Calculated properties

At the r²SCAN + SOC level, In7AlAs8 (space group F-43m) shows a SO split-off energy of 0.33 eV, a valence-band spin splitting of 0.00 meV and a CB spin splitting of 0.00 meV.
According to r²SCAN + SOC, AlCd₂LiTe₄ (space group No. 82) has a SO split-off energy of 0.82 eV, a valence-band spin splitting of 0.00 meV, a CB spin splitting of 0.00 meV and a conduction-band spin-splitting constant α of 0.14 eV Å.